DFT results

1. the 180° domain wall on (010) in polar orthorhombic (Pca21) ZrO2, with the tetragonal pattern kept and the polar layers in register, at -2% biaxial strain across the polar axis: HSE06 on r2SCAN+rVV10 geometries (remark: not checked against measurements) DW energy 302.9 mJ/m², rigid-wall hopping barrier for one step, O staying in its cation tetrahedron 32.6 mJ/m²
2. 180° wall with an (010) wall plane in the polar o-phase (Pca2_1) of Hf$_{0.5}$Zr$_{0.5}$O$_{2}$, with the tetragonal pattern kept and the polar layers shifted by half a cell, cations ordered in planes that alternate along b: r2SCAN+rVV10 (remark: not checked against measurements; the cell's two walls differ) DW energy 344.2 mJ/m², rigid-wall hopping barrier for one step, O staying in its cation tetrahedron 74.5 mJ/m², intrinsic coercive field for rigid wall motion at 0 K, with O atoms staying within their cation tetrahedra 3.6 MV/cm
3. 180° wall with an (010) wall plane in the polar o-phase (Pca2_1) of HfO$_{2}$, tetragonal pattern retained, polar layers in registry, +1% biaxial strain perpendicular to the polar axis: LDA on r2SCAN+rVV10 geometries (remark: not checked against measurements) DW energy 402.5 mJ/m², rigid-wall hopping barrier for one step, O staying in its cation tetrahedron 79.9 mJ/m²